With r2SCAN+rVV10, we obtain for ZrW2Se4Te2 (space group P3m1) a density of states within about 0.2 eV of the Fermi level of 0.385 states/eV per atom. With MACE-MPA-0 (machine-learned potential), we obtain for trigonal ScNb3C2P2 (space group P3m1) a lowest optical phonon at the zone centre (negative if imaginary) of 101.5 cm⁻¹. Calculations on Co3Zn (space group R-3m) with LDA yield a volume of 10.5 Å³ per atom. With vdW-DF3-opt2, we obtain for monoclinic Pt2BiN3 (space group P2_1) a density of states within about 0.4 eV of the Fermi level of 0.290 states/eV per atom. Calculations on trigonal Zr4S5Se2Te (space group P3m1) (at a pressure of 8 GPa) with rMGGAC (remark: doubtful: the average over energy may be far from the value at the Fermi level itself, and can even change the other way) yield a density of states within about 0.4 eV of the Fermi level of 0.340 states/eV per atom. Calculations on Sc6RuTe2 (space group P-62m) (-1.5% uniaxial strain along [1-100]) with r2SCAN (remark: doubtful: the cells may differ in a second way, such as a distortion that only some of them made, so their differences needn't come from the stated change) yield a density of states within about 0.2 eV of the Fermi level of 0.888 states/eV per atom. Calculations on tetragonal Ag6Si (space group P4/mmm) with PET-OMat-S (machine-learned potential) yield a volume of 18.2 Å³ per atom. With MACE-MPA-0 (machine-learned potential), we obtain for rhombohedral CrInF6 (space group R-3) a lowest optical phonon at the zone centre (negative if imaginary) of 104.6 cm⁻¹.